Simulation summary

| Compound | Symmetry | experiment | Functional | Directionally averaged hole effective mass (harmonic mean) [m₀] |
|---|---|---|---|---|
| TlBr | F-43m | TlBr (cubic, Pm-3m): hole mass 0.7 m_e (polaron) | DFT-PBE | 1.468 |